Crystal; Symmetry; System; Method; Net moment [μB per atom]; observed
LiNiNbO4; P4322; -; r2SCAN; 0.3; -
iron cobalt nickel boride (Fe₂CoNiB₂); Fmm2, no. 42; +2.25% (001) biaxial strain, out-of-plane dimension fixed; revPBE; 0.8; -
Zr₂FeSe₂S₂; Cm, no. 8; (001) in-plane biaxial strain of +0.5%; PBE; 0.3; -
cubic SRO; -; -; PBE; 0.3; SrRuO3 (orthorhombic perovskite, Pnma): saturation moment per atom 0.28 μB